Computed values

1. SrPt3P in C2/m, K substituting for Sr, 1 in 6: DFT (r2SCAN) a 8.293 Å, lattice parameter b 8.280 Å, length of lattice vector c 5.385 Å
2. Mo2Cr in P-3m1: TASK electronic density of states near the Fermi level (within about 0.4 eV) 0.673 states/eV per atom
3. MgMoN₂ in P6₃/mmc, Sc_Mg, 1 of 8 replaced: DFT (r2SCAN) a 2.931 Å, length of lattice vector c 10.51 Å, mean dopant–neighbour distance over the 6 closest atoms 2.169 Å, change in average atomic volume 1.329 %
4. InPY₂ in R3̄m: SevenNet-0 (machine-learned potential) mean atomic volume 26 Å^3/atom
5. Cs4Cl3Br in I4/mmm, neutral Cl-on-Br antisite, 32-atom cell: hybrid DFT (HSE06) calculated maximum bandgap in the neighbourhood of the Fermi energy 5.871 eV, calculated electronic gap between occupied and empty levels 5.871 eV
6. In₃Se₄ in R3̄m, Al_In (3-fold site), 1 of 12 replaced: DFT (LDA) electronic density of states near the Fermi level (within about 0.4 eV) 0.177 states/eV per atom
7. WTi3Mo2C6 in C2/m: DFT (r2SCAN) E_f -0.6 eV per atom
8. Ga₅IrZr₃ in P31m: DFT (r2SCAN) a 6.671 Å, length of lattice vector c 4.045 Å
9. Rh2Pt in Pnma, (100) surface, 10.8 Å film: PET-OMat-S (machine-learned potential) E_surf 2.2 J/m2
10. CsO in Cmce, P substituting for O, 1 in 16: DD-RSH-CAM calculated maximum bandgap in the neighbourhood of the Fermi energy 2.865 eV, calculated electronic gap between occupied and empty levels 2.865 eV, net magnetic moment of the simulation cell (spin only) 1 Bohr magnetons, maximum atom-resolved spin moment 0.189 Bohr magnetons
11. KSe₄TaTl₂ in I4̄2m: TPSS E_f -0.8 eV per atom
12. MgZrNi2, (010) film, about 10 Å thick (on the ordered crystal's own axes), with Zn for the outermost Mg: hybrid DFT (HSE06) workfunction 3.8 eV
13. RuNbO4 in P-421m: hybrid DFT (HSE06) E_f -2.0 eV per atom
14. BiSb₃Se₈ in P1: PET-MAD-S 1.6+D3(BJ) (machine-learned potential) Hill-averaged shear modulus GH 10.98 GPa, Young's modulus E in the Hill approximation 28.47 GPa, highest Γ-point phonon frequency of the simulation cell 254.6 1/cm, ΔH_mix relative to SbSe₂ (C2/m) and BiSe₂ (C2/m) 0.704 meV per atom, Poisson's ratio (Voigt–Reuss–Hill average) 0.297
15. Ba₂Bi₂In₂P(010) in C2/m, 8.6 Å thick film: DFT (PBEsol) electronic density of states near the Fermi level (within about 0.2 eV) 0.147 states/eV per atom
16. PtS₂Se₄Sn₂ in P3m1, V_Se× (site 4 of 4), 36-atom supercell, referenced to the pure elements: optB88-vdW (remark: doubtful: it includes the strain energy of another functional's geometry) E_form 1.1 eV
17. SrCuNiF6 in C2, (100) surface, 5.4 Å film: HLE16 maximum atom-resolved spin moment 1.619 Bohr magnetons
18. Ge2Sb4STe7 in Cm, neutral Te vacancy (site 5 of 7), 42-atom cell: r²SCANh (remark: doubtful) calculated maximum bandgap in the neighbourhood of the Fermi energy 0.428 eV, calculated electronic gap between occupied and empty levels 0.428 eV
19. Fe2PtAu, (110) film, about 8 Å thick, with Ag for the outermost Au: DFT (PBEsol) electronic density of states near the Fermi level (within about 0.2 eV) 0.859 states/eV per atom, spin polarization around the Fermi energy -56.56 %, maximum atom-resolved spin moment 2.995 Bohr magnetons
20. Ba₇Ir₂S₁₂Sr in R32: hybrid DFT (HSE06) calculated energy gap 0.0 eV
21. Ir₅V₃ in Amm2: DFT (PBEsol) K0 326 GPa
22. AgHf₂Pd₃(110) in P4mm, 4.8 Å thick film: r²SCAN+SOC workfunction 4.1 eV
23. GaNZr₃ in Cmcm, O_N, 1 of 6 replaced: DFT (PBEsol) substitution energy E_sub -1.5 eV
24. CGa₂Ti₆ in P4/mmm, Nb_Ti (12-fold site), 1 of 24 replaced: DFT (PBEsol) electronic density of states near the Fermi level (within about 0.4 eV) 0.988 states/eV per atom